Calculated properties

Calculations on a free-standing (-111) film of 5 cation layers cut from monoclinic (P21/c) ZrO2 (with 4 HF taken up on each face per 44 Å² cell) with r2SCAN+rVV10 (remark: not checked against measurements) yield a cation interlayer distance d_1,2, counted from the surface and averaged over the two sides of the slab of 3.188 Å and a cation interlayer distance d_2,3, counted from the surface and averaged over the two sides of the slab of 3.177 Å.

Calculations on a substrate-free Hf₀.₅Zr₀.₅O₂ film 8 cation layers thick, cut parallel to the (110) plane of the monoclinic P21/c crystal (Hf planes alternating with Zr planes, H₂O coverage: 3 per 38 Å² cell on each face) with r2SCAN+rVV10 (remark: not checked against measurements; sensitive to the arrangement of H) yield a cation interlayer distance d_1,2, counted from the higher-vacuum-level face of 1.566 Å, a cation interlayer distance d_2,3, counted from the higher-vacuum-level face of 2.068 Å, a cation interlayer distance d_3,4, counted from the higher-vacuum-level face of 1.543 Å, a cation interlayer distance d_4,5, counted from the higher-vacuum-level face of 2.089 Å, a cation interlayer distance d_5,6, counted from the higher-vacuum-level face of 1.544 Å and a cation interlayer distance d_6,7, counted from the higher-vacuum-level face of 2.067 Å.